Simulation summary

amorphous SiBCN with 8% H (modelled as Si28B24N54C8H10), reaction B-C + CH3OH → B-OCH3 + H-C of one molecule with one B-C bond, at one 1.6 Å bond picked as typical, with the attacked B bonded to 2 N and 1 C, and the leaving C to 4 B at angles of 108°, 118° and 119° to the bond, with the molecule beside it, before it reacts by r2SCAN+rVV10 (remark: the glass is a bond-switching model) → B(attacked)–C(leaving) distance 1.60 Å, d(B–O) between the attacked atom and the O from the molecule 5.67 Å, distance of the transferred hydrogen atom from the molecule's oxygen atom 0.98 Å, leaving C–transferred H separation 5.77 Å